{"formula": "hexagonal Hf3ZrNb4N8", "sg": "P-6m2", "xc": "r2SCAN meta-GGA", "mass density [g/cc]": 10.33, "mean nearest-neighbour distance [Å]": 2.223, "a-axis lattice constant [Å]": 6.095, "unit-cell edge length c [Å]": 5.549, "mean bond length at the Hf site for 6-fold coordination [Å]": 2.262, "mean bond length at the Zr site for 6-fold coordination [Å]": 2.281}
{"formula": "zinc-blende germanium carbide", "xc": "DFT (PBE)", "mass density [g/cc]": 5.756, "mean nearest-neighbour distance [Å]": 1.994, "mean bond length at the C site for 4-fold coordination [Å]": 1.994, "mean bond length at the Ge site for 4-fold coordination [Å]": 1.994}
{"formula": "rhombohedral TiAlO3", "sg": "R3c", "xc": "DFT (PBEsol)", "mass density [g/cc]": 4.306, "mean nearest-neighbour distance [Å]": 1.899, "a-axis lattice constant [Å]": 4.962, "unit-cell edge length c [Å]": 13.33, "mean bond length at the Al site for 6-fold coordination [Å]": 1.932, "mean bond length at the Ti site for 6-fold coordination [Å]": 2.042}
{"formula": "Al2FeCo3", "sg": "P-3m1", "xc": "DFT (PBEsol)", "mass density [g/cc]": 7.111, "mean nearest-neighbour distance [Å]": 2.418, "a-axis lattice constant [Å]": 3.975, "unit-cell edge length c [Å]": 4.890, "mean bond length at the Fe site for 8-fold coordination [Å]": 2.433, "mean bond length at the Al site for 8-fold coordination [Å]": 2.440}
{"formula": "NaAgPdH4", "sg": "I-4m2", "xc": "DFT (PBE)", "mass density [g/cc]": 4.892, "mean nearest-neighbour distance [Å]": 1.870, "a-axis lattice constant [Å]": 5.156, "unit-cell edge length c [Å]": 6.162, "mean bond length at the Na site for 8-fold coordination [Å]": 2.392, "mean bond length at the Ag site for 8-fold coordination [Å]": 2.392}
{"formula": "orthorhombic SiTeS", "sg": "I212121", "xc": "DFT (PBE)", "mass density [g/cc]": 3.532, "mean nearest-neighbour distance [Å]": 2.297, "a-axis lattice constant [Å]": 5.792, "lattice parameter b [Å]": 6.429, "unit-cell edge length c [Å]": 9.482, "mean bond length at the S site for 2-fold coordination [Å]": 2.182}
{"formula": "monoclinic NiAuAg6In4", "sg": "Cm", "xc": "r2SCAN meta-GGA", "mass density [g/cc]": 10.33, "mean nearest-neighbour distance [Å]": 2.834, "a-axis lattice constant [Å]": 10.18, "lattice parameter b [Å]": 9.657, "unit-cell edge length c [Å]": 5.123, "β angle of the conventional unit cell [degrees]": 119.6}
{"formula": "tetragonal BaSrTiSnO6", "sg": "I-4", "xc": "DFT (PBEsol)", "mass density [g/cc]": 6.263, "mean nearest-neighbour distance [Å]": 2.123, "a-axis lattice constant [Å]": 5.666, "unit-cell edge length c [Å]": 8.054, "mean bond length at the Sr site for 12-fold coordination [Å]": 2.839, "mean bond length at the Ba site for 12-fold coordination [Å]": 2.841}
{"formula": "monoclinic GeSi5P7N", "sg": "Pm", "xc": "DFT (PBE)", "mass density [g/cc]": 2.478, "mean nearest-neighbour distance [Å]": 2.120, "a-axis lattice constant [Å]": 9.739, "lattice parameter b [Å]": 3.572, "unit-cell edge length c [Å]": 9.831, "β angle of the conventional unit cell [degrees]": 119.6}
{"formula": "orthorhombic PbGeSe2", "sg": "Pmc21", "xc": "rVV10", "mass density [g/cc]": 6.625, "mean nearest-neighbour distance [Å]": 2.676, "a-axis lattice constant [Å]": 4.172, "lattice parameter b [Å]": 4.471, "unit-cell edge length c [Å]": 11.77, "mean bond length at the Pb site for 3-fold coordination [Å]": 2.993}
{"formula": "cubic Ta3Nb", "sg": "Fm-3m", "xc": "DFT (PBEsol)", "mass density [g/cc]": 14.97, "mean nearest-neighbour distance [Å]": 2.839, "a-axis lattice constant [Å]": 6.558, "mean bond length at the Nb site for 8-fold coordination [Å]": 2.839, "mean bond length at the Ta site for 8-fold coordination [Å]": 2.839}
{"formula": "CdHgZn2SeS3", "sg": "Pm", "xc": "DFT (PBEsol)", "mass density [g/cc]": 5.645, "mean nearest-neighbour distance [Å]": 2.401, "a-axis lattice constant [Å]": 6.893, "lattice parameter b [Å]": 3.985, "unit-cell edge length c [Å]": 7.014, "β angle of the conventional unit cell [degrees]": 109.1}